Calculated properties

| Crystal | Symmetry | System | Method | Average isomer shift relative to Ru metal [mm/s] |
|---|---|---|---|---|
| V2Ru5Ge | Pbam | 99Ru Mössbauer spectrum | r2SCAN | -0.13 |